DFT results

| Compound | Symmetry | Method | Result |
|---|---|---|---|
| Hf2ZrNi4P4 | Pm | r2SCAN meta-GGA | plasma frequency 1.14 eV; rms Fermi velocity 2.05 ×10⁵ m/s; resistivity times mean free path 89.7 ×10⁻¹⁶ Ω m²; lowest plasma frequency 0.94 eV; highest plasma frequency 1.29 eV; resistivity times mean free path along best axis 76.0 ×10⁻¹⁶ Ω m² |
| Ni3PtCu | C2/m | r2SCAN meta-GGA | plasma frequency 4.21 eV; rms Fermi velocity 3.06 ×10⁵ m/s; resistivity times mean free path 10.9 ×10⁻¹⁶ Ω m²; lowest plasma frequency 3.84 eV; highest plasma frequency 4.44 eV; resistivity times mean free path along best axis 10.2 ×10⁻¹⁶ Ω m² |
| Sc2HfZnN | P4/mmm | r2SCAN meta-GGA | plasma frequency 3.25 eV; rms Fermi velocity 4.27 ×10⁵ m/s; resistivity times mean free path 20.2 ×10⁻¹⁶ Ω m²; lowest plasma frequency 2.92 eV; highest plasma frequency 3.82 eV; resistivity times mean free path along best axis 15.3 ×10⁻¹⁶ Ω m² |
| Sr3IrZn3 | C2/m | r2SCAN meta-GGA | plasma frequency 2.71 eV; rms Fermi velocity 3.51 ×10⁵ m/s; resistivity times mean free path 26.9 ×10⁻¹⁶ Ω m²; lowest plasma frequency 2.11 eV; highest plasma frequency 3.25 eV; resistivity times mean free path along best axis 20.1 ×10⁻¹⁶ Ω m² |
| La3SnSb2 | Immm | r2SCAN+rVV10 | plasma frequency 3.06 eV; rms Fermi velocity 4.72 ×10⁵ m/s; resistivity times mean free path 25.8 ×10⁻¹⁶ Ω m²; lowest plasma frequency 2.40 eV; highest plasma frequency 3.42 eV; resistivity times mean free path along best axis 21.3 ×10⁻¹⁶ Ω m² |
| YNi3Al9 | R32 | r2SCAN meta-GGA | plasma frequency 3.27 eV; rms Fermi velocity 6.24 ×10⁵ m/s; resistivity times mean free path 29.9 ×10⁻¹⁶ Ω m²; lowest plasma frequency 2.94 eV; highest plasma frequency 3.42 eV; resistivity times mean free path along best axis 27.5 ×10⁻¹⁶ Ω m² |
| CaScOsO6 | P-31c | r2SCAN meta-GGA | plasma frequency 0.55 eV; rms Fermi velocity 0.83 ×10⁵ m/s; resistivity times mean free path 143 ×10⁻¹⁶ Ω m²; lowest plasma frequency 0.51 eV; highest plasma frequency 0.57 eV; resistivity times mean free path along best axis 134 ×10⁻¹⁶ Ω m² |
| GaRh3O6 | P2/m | r2SCAN meta-GGA | plasma frequency 2.82 eV; rms Fermi velocity 4.17 ×10⁵ m/s; resistivity times mean free path 28.1 ×10⁻¹⁶ Ω m²; lowest plasma frequency 0.16 eV; highest plasma frequency 4.10 eV; resistivity times mean free path along best axis 15.1 ×10⁻¹⁶ Ω m² |
| Mg2Au2Al3 | C2/m | r2SCAN meta-GGA | plasma frequency 6.01 eV; rms Fermi velocity 9.27 ×10⁵ m/s; resistivity times mean free path 13.9 ×10⁻¹⁶ Ω m²; lowest plasma frequency 5.08 eV; highest plasma frequency 6.46 eV; resistivity times mean free path along best axis 12.4 ×10⁻¹⁶ Ω m² |
| Sc4AsTe4 | C2/m | r2SCAN+rVV10 | plasma frequency 2.59 eV; rms Fermi velocity 4.72 ×10⁵ m/s; resistivity times mean free path 35.8 ×10⁻¹⁶ Ω m²; lowest plasma frequency 2.10 eV; highest plasma frequency 3.12 eV; resistivity times mean free path along best axis 26.2 ×10⁻¹⁶ Ω m² |
| YMg16Al12 | I-43m | r2SCAN meta-GGA | plasma frequency 3.96 eV; rms Fermi velocity 5.65 ×10⁵ m/s; resistivity times mean free path 20.1 ×10⁻¹⁶ Ω m² |
| TiNiRhGa | F-43m | r2SCAN meta-GGA | plasma frequency 0.69 eV; rms Fermi velocity 1.44 ×10⁵ m/s; resistivity times mean free path 176 ×10⁻¹⁶ Ω m² |
| AuTeSe | P3m1 | r2SCAN+rVV10 | plasma frequency 7.33 eV; rms Fermi velocity 10.9 ×10⁵ m/s; resistivity times mean free path 10.4 ×10⁻¹⁶ Ω m²; lowest plasma frequency 7.09 eV; highest plasma frequency 7.79 eV; resistivity times mean free path along best axis 9.42 ×10⁻¹⁶ Ω m² |
| Sc2AgGa3 | Fmmm | r2SCAN meta-GGA | plasma frequency 3.66 eV; rms Fermi velocity 4.19 ×10⁵ m/s; resistivity times mean free path 17.0 ×10⁻¹⁶ Ω m²; lowest plasma frequency 2.72 eV; highest plasma frequency 4.33 eV; resistivity times mean free path along best axis 12.7 ×10⁻¹⁶ Ω m² |
| Y2TaPd9 | P4/mmm | r2SCAN meta-GGA | plasma frequency 3.24 eV; rms Fermi velocity 7.04 ×10⁵ m/s; resistivity times mean free path 34.4 ×10⁻¹⁶ Ω m²; lowest plasma frequency 3.16 eV; highest plasma frequency 3.28 eV; resistivity times mean free path along best axis 31.6 ×10⁻¹⁶ Ω m² |
| In2Pa2S5 | Cmce | r2SCAN+rVV10 | plasma frequency 0.41 eV; rms Fermi velocity 1.05 ×10⁵ m/s; resistivity times mean free path 330 ×10⁻¹⁶ Ω m²; lowest plasma frequency 0.39 eV; highest plasma frequency 0.42 eV; resistivity times mean free path along best axis 299 ×10⁻¹⁶ Ω m² |